Crystal & Space group & Functional & Remark & Result \\
\hline
GaAlN2 & Cm & PBE & - & volume per atom 11.2 Å³ per atom \\
Ba2SrTi3O9 & P4/mmm & r2SCAN & doubtful & directional harmonic mean hole mass ⟨1/m$_{h}$*⟩⁻¹ 1.237 m0 \\